| compound | symmetry | system | method | remark | result |
|---|---|---|---|---|---|
| dicalcium nitride hydride (Ca2NH) | Fd-3m, no. 227 | neutral Ca vacancy (V_{Ca}), supercell size: 32 atoms | DFT-PBEsol | - | net spin magnetic moment per cell 2 Bohr magnetons; max. atomic spin moment m_s 0.499 Bohr magnetons |
| cadmium zinc oxide (CdZn6O7) | C2, no. 5 | N dopant on an O site (N_{O}) (site 1 of 4), 14.3% N doping | DFT-r2SCAN | - | net spin magnetic moment per cell 1 Bohr magnetons; max. atomic spin moment m_s 0.556 Bohr magnetons |
| Cu3GaAl2Se6 | C2 | Sn substituting for Al (site 1 of 3), 1 in 8 | DFT-PBEsol | doubtful | net spin magnetic moment per cell 0.333 Bohr magnetons; max. atomic spin moment m_s 0.050 Bohr magnetons |
| lithium chloride (LiCl) | P6_3/mmc, no. 194 | neutral Cl vacancy (V_{Cl}), supercell size: 48 atoms | HLE16 | - | net spin magnetic moment per cell 1.012 Bohr magnetons; max. atomic spin moment m_s 0.011 Bohr magnetons |
| zinc chromium gallium selenide (Zn2Cr3GaSe8) | R-3m, no. 166 | neutral Cr vacancy (V_{Cr}), supercell size: 28 atoms | r2SCAN+rVV10 | not the ground state; doubtful: the moment doesn't fit the electron count, so bands are partly filled on this k-mesh | net spin magnetic moment per cell 12.31 Bohr magnetons; max. atomic spin moment m_s 3.016 Bohr magnetons |
| magnesium scandium zinc oxide (MgSc4ZnO8) | R3m, no. 160 | neutral Sc vacancy (V_{Sc}) (6-fold site), supercell size: 28 atoms | DFT-r2SCAN | - | net spin magnetic moment per cell 3 Bohr magnetons; max. atomic spin moment m_s 0.776 Bohr magnetons |
| 8H-carborundum | - | Cd dopant on a Si site (Cd_{Si}) (site 3 of 4), 3.12% Cd doping | HSE03 | doubtful | net spin magnetic moment per cell 0.500 Bohr magnetons; max. atomic spin moment m_s 0.086 Bohr magnetons |
| In2S3 | R-3c | Pd substituting for In, 6.25% Pd | DFT-PBEsol | doubtful: the moment doesn't fit the electron count, so bands are partly filled on this k-mesh | net spin magnetic moment per cell 0.749 Bohr magnetons; max. atomic spin moment m_s 0.258 Bohr magnetons |
| CaB2S4 | Cc, no. 9 | neutral B antisite on the S site (B_{S}) (site 2 of 4), supercell size: 42 atoms | DFT (LDA) | - | net spin magnetic moment per cell 1 Bohr magnetons; max. atomic spin moment m_s 0.107 Bohr magnetons |
| CrMoF6 | R-3 | neutral Mo-on-Cr antisite, 32-atom cell | DFT-r2SCAN | - | net spin magnetic moment per cell 24 Bohr magnetons; max. atomic spin moment m_s 2.631 Bohr magnetons |
| BiSbSTe2 | P1 | neutral Sb vacancy (6-fold site), 30-atom cell | DFT (LDA) | doubtful | net spin magnetic moment per cell 0.469 Bohr magnetons; max. atomic spin moment m_s 0.191 Bohr magnetons |
| ZrTi2SnS8 | P3m1 | Cl substituting for S (site 2 of 8), 1 in 24 | r2SCAN+D3(BJ) | doubtful: the moment doesn't fit the electron count, so bands are partly filled on this k-mesh | net spin magnetic moment per cell 0.616 Bohr magnetons; max. atomic spin moment m_s 0.076 Bohr magnetons |
| Al2Ga6NP7 | Pm, no. 6 | neutral P vacancy (V_{P}) (site 5 of 7), supercell size: 32 atoms | rMS-RPBEl | doubtful | net spin magnetic moment per cell 0.332 Bohr magnetons; max. atomic spin moment m_s 0.068 Bohr magnetons |
| magnesium zinc hafnium oxide (MgZnHfO4) | Imma, no. 74 | neutral Zn antisite on the Hf site (Zn_{Hf}), supercell size: 28 atoms | SCAN+rVV10 | - | net spin magnetic moment per cell 2 Bohr magnetons; max. atomic spin moment m_s 0.250 Bohr magnetons |
| Zn5Hg2S6Te | R3m, no. 160 | F dopant on a S site (F_{S}) (site 2 of 6), sublattice concentration 1/18 | r2SCAN+D3(BJ)-ATM | doubtful | net spin magnetic moment per cell 0.425 Bohr magnetons; max. atomic spin moment m_s 0.033 Bohr magnetons |
| MnVP2O8F2 | P-1 | neutral P vacancy, 28-atom cell | DFT-r2SCAN | doubtful | net spin magnetic moment per cell 3 Bohr magnetons; max. atomic spin moment m_s 2.220 Bohr magnetons |
| CoC14N2H18O5 | Pm | Cl substituting for O (site 1 of 5), 1 in 5 | HLE17 | - | net spin magnetic moment per cell 1.994 Bohr magnetons; max. atomic spin moment m_s 2.519 Bohr magnetons |
| magnesium zirconium niobium oxide (MgZrNb2O8) | P2, no. 3 | neutral Nb vacancy (V_{Nb}) (site 2 of 2), supercell size: 48 atoms | vdW-DF-C09 | - | net spin magnetic moment per cell 5 Bohr magnetons; max. atomic spin moment m_s 1.177 Bohr magnetons |
| ordered InP0.75Sb0.25 | P1, no. 1 | Sn dopant on an In site (Sn_{In}) (site 1 of 8), sublattice concentration 1/16 | DFT-PBEsol | doubtful | net spin magnetic moment per cell 0.340 Bohr magnetons; max. atomic spin moment m_s 0.050 Bohr magnetons |
| AcLiSbH | P3m1, no. 156 | neutral H vacancy (V_{H}), supercell size: 32 atoms | BLYP | - | net spin magnetic moment per cell 0.907 Bohr magnetons; max. atomic spin moment m_s 0.058 Bohr magnetons |
| iron trigallide (FeGa3) | P4_2/mnm, no. 136 | Mn dopant on a Fe site (Mn_{Fe}), sublattice concentration 1/8 | AM05 | - | net spin magnetic moment per cell 1 Bohr magnetons; max. atomic spin moment m_s 0.746 Bohr magnetons |
| barium tungsten oxide (Ba2WO5) | Pnma, no. 62 | Mg dopant on a W site (Mg_{W}), sublattice concentration 1/4 | r2SCAN+rVV10 | - | net spin magnetic moment per cell 4 Bohr magnetons; max. atomic spin moment m_s 0.882 Bohr magnetons |
| lithium nitrate (LiNO3) | C2/c, no. 15 | F dopant on an O site (F_{O}), sublattice concentration 1/18 | DFT (LDA) | - | net spin magnetic moment per cell 1 Bohr magnetons; max. atomic spin moment m_s 0.408 Bohr magnetons |
| melilite-type CoSr2Ge2O7 | - | Ga dopant on a Co site (Ga_{Co}), sublattice concentration 1/4 | DFT-r2SCAN | doubtful: the moment doesn't fit the electron count, so bands are partly filled on this k-mesh | net spin magnetic moment per cell 8.963 Bohr magnetons; max. atomic spin moment m_s 2.535 Bohr magnetons |
| Ga3BP4 | P-4m2, no. 115 | Hg dopant on a Ga site (Hg_{Ga}) (site 2 of 2), sublattice concentration 1/12 | GAM | doubtful | net spin magnetic moment per cell 0.266 Bohr magnetons; max. atomic spin moment m_s 0.027 Bohr magnetons |
| ZrCu2STe2 | P-1, no. 2 | neutral Zr antisite on the Cu site (Zr_{Cu}) (next to 1 Cu, 2 S, 2 Te and 2 Zr), supercell size: 24 atoms | r2SCAN+D3(BJ) | - | net spin magnetic moment per cell 1 Bohr magnetons; max. atomic spin moment m_s 0.170 Bohr magnetons |
| intermetallic Sc3Co2Ga | P4/mmm, no. 123 | Mn dopant on a Co site (Mn_{Co}), sublattice concentration 1/8 | HSE12s | doubtful | net spin magnetic moment per cell 9.582 Bohr magnetons |
| FrAsSe3 | P21 | neutral Fr vacancy, 30-atom cell | DFT-r2SCAN | doubtful: the moment doesn't fit the electron count, so bands are partly filled on this k-mesh | net spin magnetic moment per cell 0.657 Bohr magnetons; max. atomic spin moment m_s 0.056 Bohr magnetons |
| chalcopyrite cadmium germanium diarsenide | - | Zr dopant on a Cd site (Zr_{Cd}), sublattice concentration 1/8 | DFT-PBEsol | doubtful: the moment doesn't fit the electron count, so bands are partly filled on this k-mesh | net spin magnetic moment per cell 1.776 Bohr magnetons; max. atomic spin moment m_s 0.620 Bohr magnetons |
| intermetallic Mn2CoAl | F-43m, no. 216 | Na dopant on a Mn site (Na_{Mn}) (next to 4 Co and 4 Mn), sublattice concentration 1/16 | r2SCAN+rVV10 | doubtful: the moment doesn't fit the electron count, so bands are partly filled on this k-mesh | net spin magnetic moment per cell 59.63 Bohr magnetons; max. atomic spin moment m_s 3.670 Bohr magnetons |
| CdKSbCl6 | P312, no. 149 | neutral H in an interstitial position (H_{i}), supercell size: 27 atoms | optB88-vdW | - | net spin magnetic moment per cell 1 Bohr magnetons; max. atomic spin moment m_s 0.365 Bohr magnetons |
| strontium telluride (Sr4Te3) | R-3m, no. 166 | neutral Sr vacancy (V_{Sr}) (6-fold site), supercell size: 28 atoms | DFT-HSE06 | doubtful | net spin magnetic moment per cell 2 Bohr magnetons |